Computed values

## protolytic elimination of HCl from MoCl$_5$ + N$_2$H$_4$ to form Mo(NH$_2$NH)Cl$_4$ in the gas phase
r2SCAN-D4//ωB97X-D3(BJ) results
remark: the same calculation in ωB97M-V missed its lab check on activation energies
activation enthalpy at 298 K relative to the separated reactants on the doublet surface: -44.4 kJ/mol

## near-interface O vacancy with added NH, for a-SiO$_2$ on a-InGaZnO$_4$, 0.8 Å into the a-InGaZnO$_4$ from interface 1
HSE06 hybrid DFT results
remark: one site in one model; a lower structure may be missing; includes a wider rearrangement of the stack; not checked against measurements
passivation reaction energy (negative if exothermic) exchanging atoms with N$_2$ molecules and H$_2$ molecules, Fermi level at mid-gap of amorphous InGaZnO$_4$: 1.01 eV
passivation reaction energy using NH$_3$ as the source and giving off H$_2$ (negative for exothermic), with E$_F$ at mid-gap of amorphous InGaZnO$_4$: 2.12 eV

## clean (111) surface of copper, bis(ethylcyclopentadienyl)ruthenium adsorbed on a full inhibitor layer of 1,3-dimethylimidazol-2-ylidene (bound by IMe → C5H7N2* + ½ H2; 3.4 per nm²), less one molecule per cell,, A = 1.48 nm² per cell
transition-state theory on r2SCAN+rVV10 results
remark: not checked against measurements; with estimated vibrations
molecular desorption activation energy from the local Arrhenius slope at 250 °C: 0.77 eV
log10 of the attempt frequency for molecular desorption in s⁻¹ at 250 °C: 18.2
lg(k$_{des}$/s⁻¹), molecular desorption, T = 150 °C: 9.1
lg(k$_{des}$/s⁻¹), molecular desorption, T = 250 °C: 10.9
lg(k$_{des}$/s⁻¹), molecular desorption, T = 350 °C: 12.0

## clean C54-TiSi$_2$(001) surface, inhibitor layer of acetylacetone (enol) (bound by Hacac → C5H7O2* + H*), A = 1.57 nm² per cell
optB88-vdW//r2SCAN+rVV10 results
remark: r2SCAN+rVV10 missed its lab check on layers' densities and losses; the slab has a lower form
saturation uptake per unit area, until sites run out or further molecules gain over 1.7 eV less than the first: 2.6 molecules per nm²

## bare Rh(111), surface Rh atom (bonded to 9 Rh, and to C of the adsorbate; 0.1 Å above the adsorbate-free surface's top heavy atom) beside reacted MgCp2 (split into C5H5Mg (on Rh) and C5H5 (on Rh)), coverage 1.01 per nm²
r2SCAN ΔSCF on r2SCAN+rVV10 geometries results
remark: its lab check passed, but had no case like this; other products may be lower
binding energy of the Rh 3d5/2 photoemission line (zero at the Fermi level, calibrated using one measured line): 307.02 eV
Rh 3d5/2 binding energy shift relative to the substrate peak: -0.20 eV
initial-state contribution to the Rh 3d5/2 core-level shift relative to the substrate peak: -0.41 eV
final-state relaxation term in BE(Rh 3d5/2) − BE(substrate Rh 3d5/2): 0.21 eV

## gas-phase reaction [BH2(NMe2)]2 → 2 BH2(NMe2)
a collision-limit estimate on PBE0-D3(BJ) results
remark: not checked against measurements
log10 of an upper bound on the high-pressure rate constant in s⁻¹ at 200 °C: 10.5
log10 of an upper bound on the high-pressure rate constant in s⁻¹ at 300 °C: 12.1

## [Ga(H$_2$NSO$_3$)(H$_2$O)$_5$]²⁺ dissolved in water, octahedral, singlet, ligand bound by 1 sulfuryl O; ligand, in any protonation state: sulfamate
ωB97M-V/SMD//B3LYP-D4 with no outer waters results
energy of the highest occupied molecular orbital: -11.201 eV
LUMO energy (may be a diffuse state): 0.175 eV
continuum solvation energy: -1025.7 kJ/mol
magnitude of the dipole moment with the center of mass as origin: 21.47 D

## gas-phase dissociation SiMeBr3⁻ → SiBr3⁻ + CH3
ωB97M-V//ωB97X-D3(BJ) results
remark: not checked against measurements
dissociation energy at 0 K: 1.43 eV